Formula & System & Functional & Magnetic moment within the SiH3's atomic spheres (at 53.9 fs) [μB] & Magnetic moment within the SiH3's atomic spheres (at 62.84 fs) [μB] & Magnetic moment within the SiH3's atomic spheres (at 71.94 fs) [μB] & Magnetic moment within the SiH3's atomic spheres (at 82.04 fs) [μB] & Magnetic moment within the SiH3's atomic spheres (at 92.64 fs) [μB] & Magnetic moment within the SiH3's atomic spheres (at 104.45 fs) [μB] \\
\hline
Si(110), with one H on each top Si atom, then modified (added H: 9.6 per nm²) & recoil ejection of SiH3 from the surface, kick along the outward normal to the group SiH3 as a whole, which has 1 Si-Si bond to the surface and whose Si lies 2.44 Å below the highest atom, 1.25 nm² cell at 0 K, one trajectory after a recoil of 8.292 eV & r²SCAN molecular dynamics & 0.00 & 0.00 & 0.00 & 0.00 & 0.20 & 0.23 \\